First-principles data

Q: What does PBEsol+DMFT give for MoSi (P4/nmm)?
A: The largest persistent d-electron local moment in the paramagnet is 0.059 μB, the max. instantaneous d moment is 1.718 μB and the quasiparticle mass renormalization is 1.081.

Q: What does PBEsol+DMFT give for CrPbF6 (R-3) (in the unit cell of PbMoF6)?
A: The largest persistent d-electron local moment in the paramagnet is 2.873 μB and the max. instantaneous d moment is 3.026 μB.

Task: estimate the PBEsol+DMFT result for CuSnF6 (P-1).
Answer: largest persistent d-electron local moment in the paramagnet 0.970 μB and max. instantaneous d moment 0.988 μB

Q: What does PBEsol+DMFT give for SnMnNa2I6 (R3)?
A: The largest persistent d-electron local moment in the paramagnet is 4.841 μB and the max. instantaneous d moment is 4.858 μB.

Q: What does PBEsol+DMFT give for FeCuSrB2 (I-4m2)?
A: The largest persistent d-electron local moment in the paramagnet is 0.353 μB, the max. instantaneous d moment is 1.733 μB and the quasiparticle mass renormalization is 1.276.

Q: What does PBEsol+DMFT give for MnIr (Pmma) (remark: not the ground state)?
A: The largest persistent d-electron local moment in the paramagnet is 0.534 μB, the max. instantaneous d moment is 2.156 μB and the quasiparticle mass renormalization is 1.502.

Q: What does PBEsol+DMFT give for Pd3Fe2Mn (P4/mmm) (in the unit cell of MnFe2Co3)?
A: The largest persistent d-electron local moment in the paramagnet is 3.518 μB and the max. instantaneous d moment is 3.669 μB.

Q: What does PBEsol+DMFT give for NiSc2P (Amm2)?
A: The largest persistent d-electron local moment in the paramagnet is 0.040 μB, the max. instantaneous d moment is 1.018 μB and the quasiparticle mass renormalization is 1.060.

Task: estimate the PBEsol+DMFT result for Sn3FeCo2 (Cmmm) (remark: not the ground state).
Answer: largest persistent d-electron local moment in the paramagnet 1.241 μB, max. instantaneous d moment 1.990 μB and quasiparticle mass renormalization 2.245

Q: What does PBEsol+DMFT give for Ti5TaAl2C4 (P-3m1)?
A: The largest persistent d-electron local moment in the paramagnet is 0.089 μB, the max. instantaneous d moment is 1.542 μB and the quasiparticle mass renormalization is 1.088.

Q: What does PBEsol+DMFT give for TaNb2Si3C6 (P3m1)?
A: The largest persistent d-electron local moment in the paramagnet is 0.105 μB, the max. instantaneous d moment is 1.625 μB and the quasiparticle mass renormalization is 1.044.

Q: What does PBEsol+DMFT give for Al2NiPt (P4/mmm)?
A: The largest persistent d-electron local moment in the paramagnet is 0.046 μB, the max. instantaneous d moment is 0.928 μB and the quasiparticle mass renormalization is 1.076.

Task: estimate the PBEsol+DMFT result for SnNiSeS2 (C2/m).
Answer: largest persistent d-electron local moment in the paramagnet 0.023 μB and max. instantaneous d moment 0.952 μB

Q: What does PBEsol+DMFT give for RuTiK2O6 (Fm-3m)?
A: The largest persistent d-electron local moment in the paramagnet is 0.790 μB, the max. instantaneous d moment is 1.847 μB and the quasiparticle mass renormalization is 1.562.

Q: What does PBEsol+DMFT give for RuCo2Si2 (I4/mmm) (-1% (001) biaxial strain)?
A: The largest persistent d-electron local moment in the paramagnet is 0.308 μB, the max. instantaneous d moment is 1.513 μB and the quasiparticle mass renormalization is 1.425.

Task: estimate the PBEsol+DMFT result for Al2AuNb (P4/mmm) (+1% (100) biaxial strain).
Answer: largest persistent d-electron local moment in the paramagnet 0.111 μB, max. instantaneous d moment 1.728 μB and quasiparticle mass renormalization 1.101

Task: estimate the PBEsol+DMFT result for Co5Ta (Cmmm).
Answer: largest persistent d-electron local moment in the paramagnet 0.553 μB, max. instantaneous d moment 1.541 μB and quasiparticle mass renormalization 1.822

Task: estimate the PBEsol+DMFT result for TiAu2 (I4/mmm).
Answer: largest persistent d-electron local moment in the paramagnet 0.414 μB, max. instantaneous d moment 1.687 μB and quasiparticle mass renormalization 1.474

Q: What does PBEsol+DMFT give for ZrRuC (P-62m)?
A: The largest persistent d-electron local moment in the paramagnet is 0.121 μB, the max. instantaneous d moment is 1.515 μB and the quasiparticle mass renormalization is 1.099.

Task: estimate the PBEsol+DMFT result for Ga2Co3Ge (Cmmm) (shear strain of +3.6% between the [100] and [001] directions).
Answer: largest persistent d-electron local moment in the paramagnet 0.323 μB, max. instantaneous d moment 1.377 μB and quasiparticle mass renormalization 1.612

Task: estimate the PBEsol+DMFT result for GaRh2Li (Fm-3m).
Answer: largest persistent d-electron local moment in the paramagnet 0.061 μB, max. instantaneous d moment 1.144 μB and quasiparticle mass renormalization 1.146

Task: estimate the PBEsol+DMFT result for Ti2HfO (Cmmm).
Answer: largest persistent d-electron local moment in the paramagnet 0.089 μB, max. instantaneous d moment 1.589 μB and quasiparticle mass renormalization 1.140

Q: What does PBEsol+DMFT give for AlRuSr2O6 (Fm-3m) (remark: not the ground state)?
A: The largest persistent d-electron local moment in the paramagnet is 2.296 μB and the max. instantaneous d moment is 2.622 μB.

Task: estimate the PBEsol+DMFT result for CuCd2BaO4 (Amm2).
Answer: largest persistent d-electron local moment in the paramagnet 0.839 μB and max. instantaneous d moment 0.940 μB

Q: What does PBEsol+DMFT give for Ir6CoFe2 (P-31m) (+3% (0001) biaxial strain)?
A: The largest persistent d-electron local moment in the paramagnet is 2.125 μB and the max. instantaneous d moment is 2.546 μB.

Q: What does PBEsol+DMFT give for AlCoVLi (F-43m) (-1.2% (001) biaxial strain)?
A: The largest persistent d-electron local moment in the paramagnet is 0.053 μB and the max. instantaneous d moment is 1.924 μB.

Q: What does PBEsol+DMFT give for Al3RuMn2 (P4/mmm)?
A: The largest persistent d-electron local moment in the paramagnet is 2.615 μB and the max. instantaneous d moment is 2.981 μB.

Q: What does PBEsol+DMFT give for Heusler InCu2Ti?
A: The largest persistent d-electron local moment in the paramagnet is 0.206 μB, the max. instantaneous d moment is 1.690 μB and the quasiparticle mass renormalization is 1.208.

Q: What does PBEsol+DMFT give for AlCoIrTi (F-43m) (at a pressure of 4 GPa)?
A: The largest persistent d-electron local moment in the paramagnet is 0.682 μB, the max. instantaneous d moment is 1.544 μB and the quasiparticle mass renormalization is 2.131.

Q: What does PBEsol+DMFT give for W4Ti2CN5 (P3m1)?
A: The largest persistent d-electron local moment in the paramagnet is 0.155 μB, the max. instantaneous d moment is 1.474 μB and the quasiparticle mass renormalization is 1.092.

Q: What does PBEsol+DMFT give for GaZnTi (P-6m2)?
A: The largest persistent d-electron local moment in the paramagnet is 0.138 μB, the max. instantaneous d moment is 1.707 μB and the quasiparticle mass renormalization is 1.205.

Task: estimate the PBEsol+DMFT result for CoNbSi (P-62m).
Answer: largest persistent d-electron local moment in the paramagnet 0.234 μB, max. instantaneous d moment 1.731 μB and quasiparticle mass renormalization 1.331